Calculated properties

crystal	space group	system	theory	remark	result
hydroxyl-covered β-Ga2O3(010) surface bearing 5.8 terminal and 5.8 bridging OH groups nm⁻²	-	reaction O-H* + O-ZnEt* → (O)2Zn* + C2H6 (later ligand exchange; following O-H* + ZnEt2 → O-ZnEt* + C2H6; the grafted Zn is bonded to one O and two OH of the surface), 1.37 nm² surface cell	r²SCAN+rVV10	this method missed its lab check on barriers; a higher saddle may lie on the way	reaction barrier 1.25 eV; Eb,rev referenced to the adsorbed products 1.66 eV
aminated monoclinic HfO2(001) with 3.8 bridging NH2 and 3.8 bridging OH per nm²	-	band of the symmetric N-H stretch of NH2 bonded to two Hf (one mode per cell) at the reacting site before the step N-H* + SiMe3(NMe2) → N-SiMe3* + HNMe2, cell area 1.1 nm²	rev-vdW-DF2	not checked against measurements	IR intensity per cell with the field normal to the surface 1.4 km/mol
the aqueous cleavage of the Ga-O bond of GaCl2(H2O)-OGa(OH)2(H2O) (a cluster model of Ga2O3) by water	-	3 further explicit waters, in pure water, hydrolysis	r²SCAN-D4/SMD//B3LYP-D4	this method missed its lab check; the metal has fewer neighbors than in many solids, so may react far more easily than its film; the metal may hold too few waters; ωB97M-V's barriers on metals are below measured ones; forms with a further bridge, which can be much lower, were left out	Gibbs free energy of activation ΔG‡ at 25 °C for the greatest climb from the reactants or any previously reached minimum 30.3 kJ/mol; log10 of the Eyring rate constant per bond (s⁻¹) in pure water at 25 °C 7.5
ordered Hf0.5Zr0.5O2	Pc	aluminum–lanthanum defect pair (Al_{Hf}–La_{Hf}), alloy with ordered site occupancies, energetically preferred defect structure taken separately for each charge	r2SCAN	not checked against measurements	relaxation volume (charge state -2, electron reservoir at the VBM) 10.2 Å3; defect relaxation volume in charge state -2 at EF = E_CBM 6.0 Å3; strain derivative of the defect formation energy, dE_f/dε, for biaxial tension in the (001) plane, q = -2, EF at the VBM -154 meV/%; strain sensitivity of the charged-state formation energy at the VBM, q = -2, uniaxial tensile stress along [100], signed per unit tensile strain -4 meV/%
inward diffusion of C at the stepped Rh(211) surface	-	1.4 C atoms/nm², from its most stable site on the surface to that up to 2.15 Å deep	rev-vdW-DF2	this method missed its lab check	overall classical barrier height (ZPE excluded) 1.54 eV; ZPE correction to Ea 0 eV; preexponential factor A at 300 °C 5.7e+12 s⁻¹
HCl-mediated W–O bond scission in the WO3 model cluster WO2(OH)-OWO2OH in water	-	pathway with the new ligand coordinating to the metal first, 3 additional explicit waters, preformed etchant complex at 1 mol/L	LC-ωPBE-D3(BJ)/SMD//B3LYP-D4	this method missed its lab check; the change with temperature is unreliable; the metal has fewer neighbors than in many solids, so may react far more easily than its film; the metal may hold too few waters; ωB97M-V's barriers on metals are below measured ones; forms with a further bridge, which can be much lower, were left out	common logarithm of the transition-state theory (TST) rate per bond per second with 1 molar pre-associated etchant at 80 °C 5.9
solid Pt(C9H12F6NO2)2 (C9H12F6NO2 has SMILES COCCN=C(C)CC([O-])(C(F)(F)F)C(F)(F)F)	-	molecular crystal, P-1, Z = 1 per primitive cell, hypothetical packing taken from the Pd analogue	r²SCAN+rVV10//rev-vdW-DF2	the same calculation in rev-vdW-DF2 missed its lab check on differences between like compounds; melting and decomposition are ignored	log10 vapour pressure (Pa) at 25 °C -12.8; log10 vapour pressure (Pa) at 175 °C -2.2; log10 vapour pressure (Pa) at 225 °C -0.1; log10 vapour pressure (Pa) at 275 °C 1.6; T_sub at a vapor pressure of 1 Torr 567 K
α-quartz SiO2	P3221	F on O's site next to interstitial H, net spin 1 μB at charge +1 and 0 μB at charge 0	HSE06	one charge is never the lowest (negative U); one vibration describes it poorly; such values missed their lab check	ħΩ (charge +1, +1/0 configuration coordinate) 46 meV; dimensionless Huang–Rhys coupling constant S for the defect relaxing in charge state 0 from its charge +1 geometry 81; ħΩ (charge 0, +1/0 configuration coordinate) 47 meV; luminescence band width at 0 K for capture of an electron by the defect with charge +1 0.67 eV